First-principles data

At the DFT (r2SCAN) level, scandium on the indium site in bixbyite In<sub>2</sub>O<sub>3</sub> [Ia-3, no. 206] (C2-symmetric In site, charge +2) shows an off-centre shift of scandium relative to the lattice site of 0.22 angstrom.